r²SCAN+SOC predicts that InGa₇O₁₂ (P-1, No. 2) has a valence spin splitting of 0.00 meV, a valence spin splitting coefficient α of 0.00 eV Å, a conduction spin splitting of 0.00 meV and a conduction spin splitting coefficient α of 0.00 eV Å.

r²SCAN+SOC gives Ag2PdF4 (P21/c) a valence spin splitting of 0.00 meV, a valence spin splitting coefficient α of 0.00 eV Å, a conduction spin splitting of 0.00 meV and a conduction spin splitting coefficient α of 0.00 eV Å.

r²SCAN+SOC predicts that GeSi₃O₈ (P3₂21, No. 154) has a valence spin splitting of 0.00 meV and a conduction spin splitting of 0.00 meV.

r²SCAN+SOC gives C2H6N6 (P21/c) a valence spin splitting of 0.00 meV, a valence spin splitting coefficient α of 0.00 eV Å, a conduction spin splitting of 0.00 meV and a conduction spin splitting coefficient α of 0.00 eV Å.

r²SCAN+SOC gives Cs2TaSeCl5 (I4mm) a valence spin splitting of 0.00 meV and a conduction spin splitting of 0.00 meV.

r²SCAN+SOC predicts that CsRb2CaCl5 (Immm) has a valence spin splitting of 0.00 meV, a valence spin splitting coefficient α of 0.00 eV Å, a conduction spin splitting of 0.00 meV and a conduction spin splitting coefficient α of 0.00 eV Å.

r²SCAN+SOC gives Ra₃Te₂Se (P-3m1, No. 164) a valence spin splitting of 0.00 meV, a valence spin splitting coefficient α of 0.00 eV Å, a conduction spin splitting of 0.00 meV and a conduction spin splitting coefficient α of 0.00 eV Å.

r²SCAN+SOC predicts that CsAlH (R-3m, No. 166) has a valence spin splitting of 0.00 meV, a valence spin splitting coefficient α of 0.00 eV Å, a conduction spin splitting of 0.00 meV and a conduction spin splitting coefficient α of 0.00 eV Å.

r²SCAN+SOC predicts that Sn₄OSe₃ (Pmn2₁, No. 31) has a valence spin splitting of 0.00 meV, a conduction spin splitting of 16 meV and a conduction spin splitting coefficient α of 0.16 eV Å.

r²SCAN+SOC predicts that P2Se3 (P21/c) has a valence spin splitting of 0.00 meV, a valence spin splitting coefficient α of 0.00 eV Å, a conduction spin splitting of 0.00 meV and a conduction spin splitting coefficient α of 0.00 eV Å.

r²SCAN+SOC predicts that AgHg₂NpO₆ (P-1, No. 2) has a valence spin splitting of 0.00 meV, a valence spin splitting coefficient α of 0.00 eV Å, a conduction spin splitting of 0.00 meV and a conduction spin splitting coefficient α of 0.00 eV Å.

r²SCAN+SOC gives Pb2ZrTiO6 (I4mm) a valence spin splitting of 13 meV, a valence spin splitting coefficient α of 0.38 eV Å, a conduction spin splitting of 24 meV and a conduction spin splitting coefficient α of 0.46 eV Å.